DFT results

amorphous Ta2O5 with 4.7 OH/nm², reaction O-AlMe(OiPr)* + H2O → O-Al(OH)(OiPr)* + CH4 (co-reactant's ligand exchange; following O-H* + AlMe2(OiPr) → O-AlMe(OiPr)* + CH4; the grafted Al is bonded to one O and one OH of the surface), slab model with a 1.27 nm² lateral cell by r2SCAN+rVV10 (remark: not checked against measurements; one patch of a glass that a learned potential made) → adsorption energy before reaction (negative if bound) -0.75 eV, energy change on going from the separated reactants to the separated products -1.40 eV, energy change from the separated reactants to the separated products, at the energetically preferred site found -1.46 eV, pre-desorption reaction energy, from separated reactants to adsorbed products -1.64 eV, product desorption energy 0.24 eV
monoclinic HfO2(-111) hydroxylated to 2.3 terminal OH/nm² and 2.3 bridging OH/nm², with 2.3 H2O/nm², reaction O-H* + WF6 → O-WF5* + HF (first ligand exchange), simulation box cross-sectional area: 1.31 nm2 by RPBE//r2SCAN+rVV10 (remark: not checked against measurements; includes a rearrangement of the surface) → reactant adsorption energy (negative if bound) -0.09 eV
Ge(111) terminated with one H per outermost Ge atom, etch step (*Ge)3GeBr + HF(g) → (*Ge)2GeBrF + *GeH (HF breaking the Ge-Ge back bond), periodic surface cell, 1.25 nm² in area by rev-vdW-DF2//r2SCAN+rVV10 (remark: not checked against measurements) → adsorption energy before reaction (negative if bound) -0.26 eV, energy of reaction, separated reactants to product 0.65 eV
amorphous InGaZnO4 with 6.9 OH/nm², reaction O-SiCl3* + H2O → O-SiCl2(OH)* + HCl (co-reactant's ligand exchange; following O-H* + SiCl4 → O-SiCl3* + HCl; the grafted Si is bonded to one O of the surface), slab model with a 1.16 nm² lateral cell by RPBE//r2SCAN+rVV10 (remark: not checked against measurements; one patch of a glass that a learned potential made) → adsorption energy before reaction (negative if bound) -0.33 eV, energy change on going from the separated reactants to the separated products -0.30 eV, energy change from the separated reactants to the separated products, at the energetically preferred site found -0.25 eV, pre-desorption reaction energy, from separated reactants to adsorbed products -0.01 eV, product desorption energy -0.29 eV